First-principles data

* TiSi3O8 (C2/m), (010) plane strained biaxially by +1.5%: rigid-ion Morse (force field) energy relative to the unstrained cell 4.583 meV/atom, mean in-plane stress, positive in tension 5.346 GPa
* CrCoF2Cl2 (Cmmm): MACE-MPA-0 (machine-learned potential) volume 16.5 Å³ per atom
* CdZn3O4 (Pm), uniaxially strained by +2% along [010]: MACE-MPA-0 (machine-learned potential) volume 13.5 Å³ per atom
* AlN (Fm-3m), (111) plane strained biaxially by -2%: PBEsol lowest optical phonon at the zone centre (negative if imaginary) 508.9 cm⁻¹, mean electronic relative permittivity 5.044, long-wavelength refractive index (mean over directions) 2.246, birefringence (extraordinary less ordinary index) 0.031; vs lab value: unstrained AlN (P63mc): electronic permittivity = 4.6; unstrained AlN (wurtzite, P63mc): refractive index = 2.2 (300 K)
* CoCuAl2 (P4/mmm): PBEsol density of states within about 0.2 eV of the Fermi level 0.429 states/eV per atom, mean Fermi velocity 5.139 10⁵ m/s, spin polarisation near the Fermi level 2.03 %, largest spin moment on one atom 0.388 μB
* Ba6Y2Cr4O15 (C2): PBE+U lattice constant a 17.47 Å, lattice constant b 5.927 Å, lattice constant c 8.457 Å, β of the conventional cell 90.70 °
* GeS, sheet, -1.2% uniaxial strain in its plane, at right angles to a shortest lattice vector: PET-OMAD-S (machine-learned potential) (remark: without LO-TO splitting) highest zone-center phonon 332 cm⁻¹
* KNi2Se2 (I4/mmm), +2% biaxial strain in the (001) plane: PBEsol density of states within about 0.2 eV of the Fermi level 1.065 states/eV per atom, energy relative to the unstrained cell 3.267 meV/atom, mean in-plane stress, positive in tension 1.322 GPa